DFT results

| crystal | system | theory | remark | ΔE‡ relative to the adsorbed reactants [eV] | ΔE‡ relative to separated reactants [eV] | activation barrier for the reverse reaction, starting from the adsorbed products [eV] | overall activation energy (maximum energy increase from any state to any later state, including desorption) [eV] |
|---|---|---|---|---|---|---|---|
| OH-terminated α-cristobalite SiO₂(101) with 4.9 OH nm⁻² as single silanols | reaction O-Sn(NMe2)(OH)2* + H2O → O-Sn(OH)3* + HNMe2 (co-reactant's ligand exchange; following O-H* + Sn(NMe2)4 → O-Sn(NMe2)3* + HNMe2 and then O-Sn(NMe2)3* + H2O → O-Sn(NMe2)2(OH)* + HNMe2 and then O-Sn(NMe2)2(OH)* + H2O → O-Sn(NMe2)(OH)2* + HNMe2; the grafted Sn is bonded to one O of the surface), computational cell spanning 1.63 nm^2 | rev-vdW-DF2//r²SCAN+rVV10 | r2SCAN+rVV10 missed its lab check on barriers | 0.18 | -0.47 | 0.77 | 1.20 |